CSe2 (carbon diselenide) [P42/mnm, #136] by HSE → theoretical smallest direct gap 2.939 eV
AlCuMg2S4 [I-42m, #121] by HSE → theoretical smallest direct gap 3.522 eV, hole mass (harmonic mean over directions) 1.399 m_e
Hg3S6Te2Zn5 [P3m1, #156], +0.5% uniaxial strain along [0001] by HSE → theoretical smallest direct gap 0.575 eV, energy relative to the unstrained cell 0.176 meV/atom, uniaxial stress, positive in tension 0.464 GPa
Nb3VO10 [Pm] by HSE → theoretical smallest direct gap 3.485 eV
Al8PAs3Sb4 [C2], +1.5% uniaxial strain along [010] by optB88-vdW → theoretical smallest direct gap 1.470 eV
Sr3GeO [Pnma], +1.2% uniaxial strain along [010] by HSE (remark: doubtful: the k-mesh, or the interpolation on it, may be too coarse) → theoretical smallest direct gap 0.810 eV
C14H4S12 [P-1, #2], -1% biaxial strain in the (001) plane by r²SCAN → theoretical smallest direct gap 1.232 eV
Cd3PCl3 [Pm] by r²SCAN → theoretical smallest direct gap 1.634 eV
Al2PSb [P3m1, #156] by GGA-PBEsol → theoretical smallest direct gap 0.238 eV
Ba2AlTaO6 [Fm-3m] by GGA-PBEsol → theoretical smallest direct gap 3.603 eV
AgCaFTe [P4/nmm, #129] by TASK → theoretical smallest direct gap 2.638 eV
NaBeAs [P63/mmc], -1% biaxial strain in the (10-10) plane by HSE12s → theoretical smallest direct gap 2.232 eV
BaLaNbO6Zn [P1, #1] by GW (G0W0@r²SCAN) → theoretical smallest direct gap 5.191 eV
InGa3As2P2 [Pmm2] by SCAN → theoretical smallest direct gap 0.884 eV
F2O6ScSe2Y [Pm, #6], -0.8% biaxial strain in the (010) plane by r²SCAN → theoretical smallest direct gap 4.129 eV
AgN4NaTa2 [P1, #1], at 4 GPa by GGA-PBEsol → theoretical smallest direct gap 1.655 eV